## Sc5Pd4Au [P4/mmm]
r2SCAN results
principal component of the electric field gradient at the gold site: -1.31 ×10²¹ V/m²
Au quadrupolar asymmetry parameter η_Q: 0.00
Au quadrupolar coupling magnitude: 17.3 MHz
highest ν_NQR(Au): 8.66 MHz

## V3IrN [Cmcm], 193Ir Mössbauer spectrum
r2SCAN results
ΔE_Q(Ir): 1.58 mm/s
principal component of the electric field gradient at the iridium site: 9.85 ×10²¹ V/m²
Ir quadrupolar asymmetry parameter η_Q: 0.50

## orthorhombic Bi2O2S (021) with a trigonal Te (10-10) overlayer
r²SCAN+rVV10 with HSE06 band edges results
remark: this method missed its lab check
conduction-band offset (Te minus Bi2O2S): 0.25 eV

## HfPdAu [P4/nmm, no. 129]
r2SCAN results
principal component of the electric field gradient at the gold site: -20.0 ×10²¹ V/m²
Au quadrupolar asymmetry parameter η_Q: 0.00
Au quadrupolar coupling magnitude: 264 MHz
highest ν_NQR(Au): 132 MHz

## Sc2Fe3Ru [P63/mmc]
r²SCAN + SOC results
orbital moment per Fe atom (M ∥ c): 0.046 μ_B
orbital moment per Ru atom (M ∥ c): 0.022 μ_B
Fe orbital magnetic moment (spin quantization axis along a): 0.048 μ_B

## magnesium ultraphosphate (MgP4O11) [P21/c, no. 14], electrons as charge carriers
HSE06 + SOC results
thermopower at 600 K for a doping level of 1e+18 cm⁻³: -507 uV/K
thermopower at 600 K for a doping level of 1e+19 cm⁻³: -311 uV/K
thermopower at 600 K for a doping level of 1e+20 cm⁻³: -133 uV/K

## BaIr4Sn6 [I-42m, no. 121]
r2SCAN results
principal component of the electric field gradient at the iridium site: 9.01 ×10²¹ V/m²
Ir quadrupolar asymmetry parameter η_Q: 0.39

## chalcopyrite MgGeP2 (101) with a chalcopyrite MgGeAs2 (101) overlayer, coincidence cell 2
r²SCAN+rVV10 results
remark: this method missed its lab check
conduction-band offset (MgGeAs2 minus MgGeP2): 0.00 eV

## Rb2HgI2Cl2 [P21/m, no. 11]
r²SCAN+rVV10 results
principal component of the electric field gradient at the mercury site: -19.4 ×10²¹ V/m²
Hg quadrupolar asymmetry parameter η_Q: 0.71
Hg quadrupolar coupling magnitude: 181 MHz
highest ν_NQR(Hg): 97.9 MHz

## Cs2UMo3O12 [P2/c]
r²SCAN+U results
magnetic polarization J: 0.079 T

## monoclinic MoO2 (10-1)/rhombohedral GeSb2Te4 (0001) stack
r²SCAN+rVV10 with HSE06 band edges results
remark: this method failed a lab check: a barrier's change between two metals on one substrate
n-SBH: 0.31 eV
p-SBH: -0.19 eV

## SrPt2CuGa [I-4m2, no. 119]
r2SCAN results
principal component of the electric field gradient at the platinum site: -14.7 ×10²¹ V/m²
Pt quadrupolar asymmetry parameter η_Q: 0.18

## tetragonal Nb21S8 (110)/monoclinic As2Te3 (201) stack
r²SCAN+rVV10 with HSE06 band edges results
remark: this method failed a lab check: a barrier's change between two metals on one substrate
n-SBH: 0.34 eV
p-SBH: 0.24 eV

## Cs2Ba2(CO3)3 [I213, no. 199]
r2SCAN results
rms atomic displacement of cesium per Cartesian direction at 0 K: 0.049 angstrom
rms atomic displacement of barium per Cartesian direction at 0 K: 0.040 angstrom
rms atomic displacement of carbon per Cartesian direction at 0 K: 0.057 angstrom
rms atomic displacement of oxygen per Cartesian direction at 0 K: 0.074 angstrom

## MnPd2Au [P4/mmm, no. 123]
r2SCAN results
principal component of the electric field gradient at the gold site: -8.54 ×10²¹ V/m²
Au quadrupolar asymmetry parameter η_Q: 0.00
Au quadrupolar coupling magnitude: 113 MHz
highest ν_NQR(Au): 56.5 MHz

## Li4Ba3Sb4 [Immm], holes
HSE06 + SOC results
thermopower at 900 K for a doping level of 1e+18 cm⁻³: -5 uV/K
thermopower at 900 K for a doping level of 1e+19 cm⁻³: 5 uV/K

## TiV2Se6 [C2/m]
r²SCAN + SOC results
MAE/V: 0.021 MJ/m³
magnetocrystalline anisotropy energy: 0.013 meV per magnetic atom

## BaSr3Mg2 [P4/mmm]
r2SCAN results
density of states at the Fermi energy: 0.61 per eV per atom

## La6WO12 [R-3, no. 148], tungsten self-interstitial (W(i))
r²SCAN with HSE06 band edges results
remark: further charges may be stable
zero-phonon line energy E_ZPL for capture of a hole by the defect with charge +5: 2.44 eV
structural relaxation energy after a defect of charge +5 captures a hole: 1.02 eV
average vibrational quantum for hole capture by a center of charge +5: 60 meV
HR factor S, lower limit (h⁺ capture, charge state +5): 16.9
classical barrier ΔE_b for non-radiative hole capture in the +5 charge state: 0.50 eV
emission peak energy for radiative hole capture in charge state +5: 1.42 eV

## CsAgCu2Br6 [P-1, no. 2]
r²SCAN+rVV10 results
heat of formation: -0.70 eV/atom

## CoNi2Zn [P4/mmm]
r2SCAN results
A^U: 1.1

## Ag2HgSnSe2S2 [Fmm2]
HSE06 + SOC results
undoped a-axis Seebeck coefficient at 300 K: -252 uV/K
undoped a-axis Seebeck coefficient at 600 K: -156 uV/K
undoped a-axis Seebeck coefficient at 900 K: -101 uV/K
thermopower S (undoped, b direction, 300 K): -1021 uV/K
thermopower S (undoped, b direction, 600 K): -520 uV/K
thermopower S (undoped, b direction, 900 K): -343 uV/K

## orthorhombic rubidium perchlorate, valence-band holes
HSE06 + SOC results
remark: The holes are so heavy that they may hop rather than move in bands, which the calculation assumes
(S²σ/τ)_max at T = 600 K: 6.7 ×10¹⁰ W/(m K² s)
(S²σ/τ)_max at T = 900 K: 5.9 ×10¹⁰ W/(m K² s)

## ZrO2 [Pca21], interstitial Mn, in the growth that favours it most
r²SCAN with HSE06 band edges results
midgap formation energy: 2.29 eV